Calculated properties

At the rev-vdW-DF2 level, the band of the Ga-O stretch of OH bonded to Ga (the higher in wavenumber of 2 such; one mode per cell) at the reacting site before the step O-H* + O-AlMe2* → (O)2AlMe* + CH4 (earlier: AlMe3 monomer binds at O-H and loses Me as CH4) on amorphous InGaZnO4 with 6.9 OH per nm² (1.2 nm² cell) (remark: not checked against measurements; one small patch, and a learned potential made the glass) shows an infrared band strength per cell for out-of-plane polarisation of 11 km/mol.
According to r2SCAN ΔSCF on r2SCAN+rVV10 geometries, an O atom (in HO2; bonded to H and O) of reacted O2 (turned into HO2 (with H from the slab, on Si)) on α-cristobalite SiO2(101) with 4.9 Si-H per nm² (coverage 0.61 per nm²) (remark: its lab check passed, but had no case like this; other products may be lower; less sure, as electrons probably drifted into a level that the hole pulls down) has a BE(O 1s) relative to E_vac of the surface prior to adsorption (single-line experimental calibration) of 539.75 eV, a ΔEB(O 1s) relative to the substrate line of 2.02 eV and a final-state term of ΔEB(O 1s) relative to the substrate peak of 0.24 eV.
At the PBEsol on r2SCAN geometries level, Ca migration by the vacancy mechanism in MoSi2 in I4/mmm (on Si's site, paired with a vacancy of Si) (remark: the same calculation in r2SCAN missed its lab check; may not be converged with the cell's size) shows an extrinsic diffusion activation energy (fixed vacancy concentration) of 0.30 eV.
At the DD-RSH-CAM level, Sr replacing Mg (SrMg) in Mg3CdTe4 in P-43m (ordered alloy) (remark: this charge state isn't settled) shows a distance between Sr and its nearest neighbor Te in the 0 charge state of 3.14 angstrom and an off-center displacement of Sr (charge state 0) of 0.03 angstrom.
At the GGA-PBEsol level, the band of the antisymmetric deformation of CH3 bonded to C (the higher in wavenumber of 2 such; 3 modes per cell) at the reacting site after the step ZnEt2 → ZnEt* + Et* on Ru(0001), with a quarter layer of O in hcp hollows (2×2) (cell area 1.0 nm²) (remark: not checked against measurements; the product may have lower forms) shows an infrared band strength per cell for out-of-plane polarisation of 0.7 km/mol.
At the PBEsol on r2SCAN geometries level, O on N's site (4.4 Å into the electrode from the electrode's outer plane; nearest its centre are O at 0.0 Å, Ti at 2.1 Å and Ti at 2.1 Å) in a stack of stack of HfO2 (monoclinic, (010) orientation) between TiN(001) electrodes with its oxygen content raised by 7.5 atoms/nm² (remark: atoms' shifts narrowly missed their lab check; one small model of the interface) shows an initial-state contribution to the defect-induced Ti 2p binding-energy shift ΔEB, averaged over 2 atoms at a distance of 2.1 Å from the defect center of 0.10 eV, an initial-state contribution to the defect-induced Ti 2p binding-energy shift ΔEB, averaged over 2 atoms at a distance of 2.2 Å from the defect center of 0.04 eV, a defect-induced initial-state Ti 2p CLS of a single atom at 2.4 Å from the centre of the defect of -0.03 eV, a defect-induced initial-state Ti 2p CLS of a single atom at 2.5 Å from the centre of the defect of -0.03 eV, a change in N 1s binding energy on introducing the defect (initial-state model, 2-atom average for the lower-valued of 2 kinds of site 2.9 Å from the defect centre) of -0.10 eV and a defect-induced N 1s BE shift without final-state effects (mean of 4 atoms 2.9 Å from the defect center, higher signed value of the 2 site types there) of 0.02 eV.
According to r²SCAN, P replacing Ge (PGe) in alpha-quartz GeO2 (charge +1, C2 symmetry, local vibrational mode: the 2nd highest of 9, mainly a stretch of O-P) (remark: its lab check passed, but had no case like this) has a harmonic wavenumber ν̃ of 1076 cm⁻¹ and a harmonic vibrational frequency with ¹⁸O substituted for ¹⁶O at an O site 1.54 Å from the defect P atom of 1064 cm⁻¹.
According to RPBE//r2SCAN+rVV10, the reaction O-H* + In(acac)3 → O-In(acac)2* + Hacac (first ligand exchange) on hydroxylated α-Al2O3(0001), with 15.3 bridging OH per nm² (1.37 nm² cell) (remark: r2SCAN+rVV10 missed its lab check on barriers; a higher saddle may lie on the way) has an overall activation energy (maximum energy increase from any state to any later state, including desorption) of 2.67 eV.
At the HSE06-D3//r2SCAN+rVV10 level, SiH2(NEt2)2 adsorbed on bare β-Si3N4(0001) (coverage 0.67 per nm², reacted: split into SiC8H21N2 (on N and Si) and H (on Si), 1 Si-H bond opened) (remark: not checked against measurements; the surface is metastable, as it has a lower form; other products may be lower) shows an adsorption energy of the reacted state relative to the gas-phase molecule (negative if exothermic) of -5.62 eV.
At the r2SCAN ΔSCF on r2SCAN+rVV10 geometries level, a surface O atom (bonded to 3 Mo, and to Si of the adsorbate; 0.2 Å above the adsorbate-free surface's top heavy atom) beside reacted SiH2(NHtBu)2 (split into C8H21N2Si (on O) and H (on Mo)) on half-monolayer (2×1) phase of O in triply coordinated sites on Mo(110) (0.55 nm⁻² coverage) (remark: its lab check passed, but had no case like this; other products may be lower) shows an EB(O 1s) (EF = 0, calibrated to one experimental line) of 531.71 eV.
At the rev-vdW-DF2 level, an ordered monolayer of the phosphonic acid C8H19O3P (R-PO(OH)2 → RPO3H* + ½ H2, R = octyl) on adsorbate-free Ni(111) surface (1-molecule cell, 4.81 molecules/nm²) (remark: not checked against measurements; uncertain by about 0.2 μB) shows a FM slab spin moment difference, coated minus uncoated of 0.2 μB per molecule.
According to HSE06 on r2SCAN geometries, a Ga atom (with a share of the trapped electrons; neighbours O at 1.93, 1.94, 1.97 and 2.06 Å; nearest metal In at 2.72 Å; 1.79 Å from the defect) at an O vacancy with one H 3.3 Å away (charge -1; as H on metal; the missing O was bonded to 2 Ga and 1 Zn; the metals nearest to the vacant site are In at 1.5 Å, Ga at 1.8 Å, Zn at 2.1 Å, In at 3.2 Å and Ga at 3.3 Å) in amorphous In-Ga-Zn oxide (In:Ga:Zn = 1:2:1) (remark: such values missed their lab check; a learned potential made the glass; metals trap two of the electrons, and in HSE06 such forms are almost never as stable as charge +1) has a C_Q(⁷¹Ga) of 6.7 MHz and an EFG tensor asymmetry of 0.74.
According to HISS, interstitial O in amorphous Ga-Zn oxide (Ga:Zn = 1:1) (remark: a learned potential made the glass; not checked against measurements; it may sooner change its charge at most sites; a lower hop is often missed) has a standard deviation over sites of the lowest single-hop barrier (charge 0, the O-O bond passes to another pair of O) of 0.23 eV.
At the CCSD(T)//ωB97X-D3(BJ) level, the gas-phase dissociative electron attachment e⁻ + SeH(NEt2) → SeH + NEt2⁻ (remark: not checked against measurements) shows a thermochemical reaction threshold ΔE(0 K) of 1.30 eV.
According to rev-vdW-DF2, the transition state for diffusion of N into the stepped Ir(211) surface (the most weakly bound atom of an adsorbed layer of 9.6 N atoms/nm² (7 per cell), with the others left on the surface, between its most stable site on the surface and that up to 2.15 Å deep) has a h_N above the clean-surface top atomic plane of -0.82 angstrom, a r(N–nearest Ir) of 1.96 angstrom, a distance from N to its nearest N neighbor in the adlayer of 2.73 angstrom and a Bader net atomic charge Q(N) of -0.77 e.
At the rev-vdW-DF2 level, NH2* + O* → NH* + OH* on RuAl(110) (Al/Ru termination) shows a d(N–H) at the transition state for the bond being cleaved of 1.42 angstrom, a H–O distance in the transition state, forming bond of 1.21 angstrom, a ν‡ (magnitude of the imaginary frequency, fixed slab) of 1416 cm⁻¹, a net Bader charge of the adsorbate at the transition state of -1.62 e and a zero-point vibrational energy correction to the forward reaction barrier of -0.16 eV.
At the HSE level, the Ga-F pair (Ga_{Si}–F_{i}) in 4H-SiC (4H polytype, charge -1, spin 1/2, on the hexagonal site of Si, about C1 symmetry, nucleus: Ga with 3 C at 1.93 to 2.00 Å and 1 F at 1.95 Å, part of the defect, 2.51 Å from the atom with the most spin) (remark: this charge is never the stable one) shows a CQ(⁶⁹Ga) of 87.2 MHz, an asymmetry parameter of the electric-field-gradient (EFG) tensor of 0.06, a net unpaired spin inside the atomic Voronoi polyhedron of 0.045 electrons, a s-orbital spin population in the atom's PAW sphere of -0.003 electrons, an atomic p spin population ρp (PAW sphere) of 0.021 electrons and a d-orbital spin population in the atom's PAW sphere of 0.011 electrons.
According to PBEsol on HSE06 geometries, Al on Si's site next to interstitial H in HfSiO4 in I41/amd (charge -1, spin 1/2, about C1 symmetry, nucleus: Si with 4 O at 1.63 to 1.64 Å, 1.95 Å from the atom with the most spin) (remark: this charge is never the stable one) has a net unpaired spin inside the atomic Voronoi polyhedron of 0.008 electrons.
According to RPBE//r2SCAN+rVV10, the reaction 1/2 Cl2(g) → Cl(surface) on Si0.5Ge0.5(100) p(2×2) buckled-dimer surface with 4.9 Cl atoms nm⁻² adsorbed on the initially clean surface (1.23 nm² surface cell) (remark: r2SCAN+rVV10 missed its lab check on metals; one random arrangement of the alloy) has a mean ΔE_rxn from zero up to this coverage of -2.05 eV and an incremental reaction energy, averaged from 3.3 per nm² up to this coverage of -1.84 eV.
At the HISS level, a Ga vacancy near the interface of pseudomorphic Al0.5Ga0.5N on GaN(0001) (3.6 Å into the GaN from interface 1, the Ga face, (0001), of GaN against Al0.5Ga0.5N, at a site bonded to 4 N, Fermi level at the VBM of GaN, against α-Ga) (remark: one site in one model; the defect moves or rebonds away from this site; a hybrid's energy for a metal is a doubtful reference; not checked against measurements) shows a defect formation energy in charge state +3 of 4.96 eV and a defect formation energy in charge state +2 of 6.36 eV.
At the HSE06 ΔSCF on r2SCAN+rVV10 geometries level, a surface Hf atom (bonded to 7 O; 1.8 Å below the adsorbate-free surface's top heavy atom) beside intact adsorbed AlMeCl2 on hydroxylated m-HfO2(-111) with terminal and bridging OH coverages of 2.3 and 2.3 nm⁻² (0.76 nm⁻² coverage) (remark: its lab check passed, but had no case like this; a bond of the surface opens; less sure for a transition metal in a compound) shows a ΔEB(Hf 4f7/2) relative to the substrate line of 0.16 eV.
At the PBEsol ΔSCF on r2SCAN geometries level, Ge on La's site next to a vacancy of O in hexagonal La2O3 in P-3m1 (charge -1, on the O site with 4 La at 2.37 to 2.45 Å, atom: Ge with 2 O at 1.98 to 2.08 Å, part of the defect) (remark: such values missed their lab check) shows a ΔEB(Ge 2p) relative to Ge_La (q = +1) of -2.24 eV.
At the ωB97M-V//ωB97X-D3(BJ) level, the homogeneous gas reaction NiCl2 + SiCl3 → NiCl + SiCl4 (abstraction route) (remark: this method missed its lab check on transition metals' reaction enthalpies) shows a reaction enthalpy ΔHr (298 K) of -117.2 kJ/mol, a ΔrG(100 °C, 1 bar) of -106.3 kJ/mol, a ΔrG(200 °C, 1 bar) of -103.9 kJ/mol, a ΔrG(300 °C, 1 bar) of -101.6 kJ/mol and a ΔrG(400 °C, 1 bar) of -99.3 kJ/mol.
At the r²SCAN level, an O atom (bonded to 3 Ga; 3.24 Å from the defect) at interstitial H (charge -1; as a hydroxyl; nearest metals Ga at 2.6 Å, Ga at 2.6 Å, Ga at 2.8 Å, Ga at 2.8 Å and In at 3.0 Å) in a-In-Ga-O (cation ratio In:Ga = 1:5) (remark: not checked against measurements; a learned potential made the glass; the structure isn't a minimum in HSE06; metals trap two of the electrons, and in HSE06 such forms are almost never as stable as charge +1; includes a lasting rearrangement of the glass; without the cell's charged background, about 0.2 eV higher per unit of positive charge; with the core hole its sign may differ) shows an initial-state O 1s core-level shift (CLS) from the mean O binding energy in the defect-free film of 0.26 eV and an initial-state chemical shift of the O 1s XPS binding energy from the same atom's defect-free value of 0.28 eV.